We ran DFT-r2SCAN on monoclinic strontium lanthanum tungsten oxide SrLa2WO7 [P2_1/c] and found that its net magnetization is 0.0 μB/atom.
When monoclinic BaMn2O(AsO4)2 [C2] is calculated with r2SCAN+U (remark: the magnetic order is undecided), the net magnetization is 0.6 μB/atom.
When ilmenite-type NaNbO3 [R-3] is calculated with rev-vdW-DF2, the net magnetization is 0.0 μB/atom.
We ran DFT-r2SCAN on tetragonal sodium copper telluride NaCuTe [P4/nmm] and found that its net magnetization is 0.0 μB/atom.